First-principles data

| Formula | Space group | System | Theory | Remark | Result |
|---|---|---|---|---|---|
| Ba4B2N4O | Cmce | Cs substituting for Ba (10-fold site), 1 in 16 | r2SCAN meta-GGA | - | length of lattice vector a 15.98 angstrom; b-axis length 7.291 angstrom; lattice parameter c 7.321 angstrom; doped-site bond distance d_avg, averaged over the 10 nearest neighbours 3.120 angstrom; atomic volume change ΔΩ/Ω0 0.963 % |
| Ta2NbW5 | P2/m, monoclinic | - | r2SCAN meta-GGA | - | length of lattice vector a 2.787 angstrom; b-axis length 9.067 angstrom; lattice parameter c 5.311 angstrom; β (conventional cell) 100.0 deg |
| Ti2Pd2InGa | P-6m2, hexagonal | substitutional magnesium on the titanium site, 1 of 12 replaced | r2SCAN meta-GGA | - | length of lattice vector a 4.534 angstrom; lattice parameter c 5.498 angstrom; doped-site bond distance d_avg, averaged over the 14 nearest neighbours 2.965 angstrom; atomic volume change ΔΩ/Ω0 0.668 % |
| L12 AuCu3 | Pm-3m | Na substituting for Cu, 1 in 24 | r2SCAN meta-GGA | - | length of lattice vector a 3.755 angstrom; doped-site bond distance d_avg, averaged over the 12 nearest neighbours 2.730 angstrom; atomic volume change ΔΩ/Ω0 1.724 % |
| HfTaSnS6 | P3m1, trigonal | substitutional selenium on the sulfur site (site 3 of 6), 1 of 24 replaced | r²SCAN+D3(BJ) | - | length of lattice vector a 3.559 angstrom; lattice parameter c 17.78 angstrom; doped-site bond distance d_avg, averaged over the 3 nearest neighbours 2.645 angstrom; atomic volume change ΔΩ/Ω0 0.710 % |
| Y5Si3 | P63/mcm, hexagonal | substitutional strontium on the yttrium site (15-fold site), 1 of 20 replaced | r2SCAN meta-GGA | - | length of lattice vector a 8.473 angstrom; lattice parameter c 6.454 angstrom; doped-site bond distance d_avg, averaged over the 15 nearest neighbours 3.574 angstrom; atomic volume change ΔΩ/Ω0 1.333 % |
| SnGeIn4Se8 | R3m, rhombohedral | - | GGA-PBEsol | - | length of lattice vector a 8.171 angstrom; lattice parameter c 19.76 angstrom |
| kesterite-type CZGeS | - | substitutional chromium on the germanium site, 1 of 4 replaced | r2SCAN meta-GGA | - | length of lattice vector a 5.303 angstrom; lattice parameter c 10.50 angstrom; doped-site bond distance d_avg, averaged over the 4 nearest neighbours 2.244 angstrom; atomic volume change ΔΩ/Ω0 -0.354 % |
| scandium orthovanadate | C2/c, monoclinic | substitutional bismuth on the vanadium site, 1 of 4 replaced | HSE06 hybrid DFT | - | length of lattice vector a 4.922 angstrom; lattice parameter c 10.69 angstrom; doped-site bond distance d_avg, averaged over the 4 nearest neighbours 1.982 angstrom; atomic volume change ΔΩ/Ω0 4.028 % |
| trirutile-type lithium hexafluorotitanate | - | substitutional oxygen on the fluorine site (site 1 of 2), with 8.33% oxygen | HSE06 hybrid DFT | - | length of lattice vector a 4.681 angstrom; lattice parameter c 8.948 angstrom; doped-site bond distance d_avg, averaged over the 3 nearest neighbours 2.008 angstrom; atomic volume change ΔΩ/Ω0 1.310 % |
| Mn2VPO7 | Cm, monoclinic | - | r2SCAN meta-GGA | - | length of lattice vector a 6.437 angstrom; b-axis length 8.582 angstrom; lattice parameter c 4.806 angstrom |
| Ru3Rh | P-6m2 | Co substituting for Rh (site 2 of 2), 11.1% Co | r2SCAN meta-GGA | - | length of lattice vector a 2.702 angstrom; lattice parameter c 25.59 angstrom; doped-site bond distance d_avg, averaged over the 12 nearest neighbours 2.652 angstrom; atomic volume change ΔΩ/Ω0 -0.497 % |
| Pd5AgP | P4/mmm, tetragonal | - | r2SCAN meta-GGA | - | length of lattice vector a 3.931 angstrom; lattice parameter c 6.923 angstrom |
| Ru2GaB | P21/m, monoclinic | substitutional zinc on the gallium site, 1 of 8 replaced | r2SCAN meta-GGA | - | length of lattice vector a 2.941 angstrom; b-axis length 5.962 angstrom; lattice parameter c 5.582 angstrom; doped-site bond distance d_avg, averaged over the 9 nearest neighbours 2.582 angstrom; atomic volume change ΔΩ/Ω0 -0.088 % |
| zincblende magnesium telluride | - | substitutional bromine on the tellurium site, 1 of 27 replaced | r2SCAN meta-GGA | - | length of lattice vector a 6.459 angstrom; doped-site bond distance d_avg, averaged over the 4 nearest neighbours 2.864 angstrom; atomic volume change ΔΩ/Ω0 -0.324 % |
| Ga2BN3 | Imm2, orthorhombic | - | r2SCAN meta-GGA | - | length of lattice vector a 2.959 angstrom; b-axis length 8.888 angstrom; lattice parameter c 4.275 angstrom; density 5.680 g/cm^3; average nearest-neighbor distance ⟨dNN⟩ 1.706 angstrom; shortest interatomic distance 1.553 angstrom |
| KScTi2O6 | C2/c, monoclinic | - | r2SCAN meta-GGA | - | length of lattice vector a 9.296 angstrom; b-axis length 11.63 angstrom; lattice parameter c 6.381 angstrom |
| MgPb2SnSe2S2 | P21/m, monoclinic | - | GGA-PBEsol | - | length of lattice vector a 7.162 angstrom; b-axis length 4.091 angstrom; lattice parameter c 13.65 angstrom; density 6.585 g/cm^3; average nearest-neighbor distance ⟨dNN⟩ 2.779 angstrom; β (conventional cell) 100.5 deg |
| InCrS3 | Cmc21, orthorhombic | - | r²SCAN+rVV10 | - | length of lattice vector a 3.742 angstrom; b-axis length 17.88 angstrom; lattice parameter c 6.149 angstrom; density 4.247 g/cm^3; average nearest-neighbor distance ⟨dNN⟩ 2.427 angstrom; average interlayer spacing 8.938 angstrom |
| Y2Zn4GaAl3 | P-4m2, tetragonal | - | r2SCAN meta-GGA | - | length of lattice vector a 4.105 angstrom; lattice parameter c 10.79 angstrom |
| ScVO3 | R-3, rhombohedral | - | r2SCAN meta-GGA | - | length of lattice vector a 5.178 angstrom; lattice parameter c 14.05 angstrom; density 4.395 g/cm^3; average nearest-neighbor distance ⟨dNN⟩ 2.014 angstrom; shortest interatomic distance 2.008 angstrom |
| L21 ScCu2Al | - | substitutional tungsten on the scandium site, 1 of 8 replaced | r2SCAN meta-GGA | - | length of lattice vector a 6.134 angstrom; doped-site bond distance d_avg, averaged over the 8 nearest neighbours 2.587 angstrom; atomic volume change ΔΩ/Ω0 -1.457 % |
| bcc wolfram | - | substitutional cerium dopant, 1 of 32 replaced | r2SCAN meta-GGA | - | length of lattice vector a 3.181 angstrom; doped-site bond distance d_avg, averaged over the 8 nearest neighbours 2.777 angstrom; atomic volume change ΔΩ/Ω0 1.203 % |
| LaPdZnGe2 | I-4m2, tetragonal | substitutional gallium on the zinc site, 1 of 5 replaced | r2SCAN meta-GGA | - | length of lattice vector a 4.274 angstrom; lattice parameter c 10.62 angstrom; doped-site bond distance d_avg, averaged over the 4 nearest neighbours 2.577 angstrom; atomic volume change ΔΩ/Ω0 0.273 % |
| CrTiHfN3 | Cm, monoclinic | substitutional iron on the titanium site (site 1 of 2), 1 of 6 replaced | GGA-PBEsol | - | length of lattice vector a 10.03 angstrom; b-axis length 3.056 angstrom; lattice parameter c 8.522 angstrom; doped-site bond distance d_avg, averaged over the 6 nearest neighbours 2.161 angstrom; atomic volume change ΔΩ/Ω0 0.153 % |
| Zr2Si | I4/mcm | Ni substituting for Zr, 1 in 16 | r2SCAN meta-GGA | - | length of lattice vector a 6.548 angstrom; lattice parameter c 5.303 angstrom; doped-site bond distance d_avg, averaged over the 15 nearest neighbours 3.164 angstrom; atomic volume change ΔΩ/Ω0 -2.299 % |
| MnHfF6 | R-3 | Ta substituting for Hf, 1 in 4 | r2SCAN meta-GGA | doubtful: the cell may not be fully relaxed | length of lattice vector a 5.826 angstrom; lattice parameter c 13.97 angstrom; atomic volume change ΔΩ/Ω0 -0.626 % |
| Co2Pd3Ni2 | R3m | - | GGA-PBEsol | - | length of lattice vector a 2.620 angstrom; lattice parameter c 43.91 angstrom; density 10.58 g/cm^3; average nearest-neighbor distance ⟨dNN⟩ 2.523 angstrom; shortest interatomic distance 2.423 angstrom |
| Rh2Cu2Zn3 | R-3m, rhombohedral | - | r2SCAN meta-GGA | - | length of lattice vector a 4.149 angstrom; lattice parameter c 18.15 angstrom; density 9.737 g/cm^3; average nearest-neighbor distance ⟨dNN⟩ 2.533 angstrom; shortest interatomic distance 2.525 angstrom |
| Ag2HgO4 | I41/a, tetragonal | substitutional copper on the silver site, 1 of 8 replaced | HSE06 hybrid DFT | - | length of lattice vector a 5.958 angstrom; lattice parameter c 9.919 angstrom; doped-site bond distance d_avg, averaged over the 4 nearest neighbours 1.827 angstrom; atomic volume change ΔΩ/Ω0 -1.803 % |
| Cd5Sn3Se8 | R-3m, rhombohedral | - | r2SCAN meta-GGA | - | length of lattice vector a 8.236 angstrom; lattice parameter c 20.07 angstrom |
| C54-titanium disilicide | - | substitutional germanium on the silicon site, 1 of 24 replaced | r2SCAN meta-GGA | - | length of lattice vector a 4.787 angstrom; b-axis length 8.239 angstrom; lattice parameter c 8.539 angstrom; doped-site bond distance d_avg, averaged over the 10 nearest neighbours 2.692 angstrom; atomic volume change ΔΩ/Ω0 0.559 % |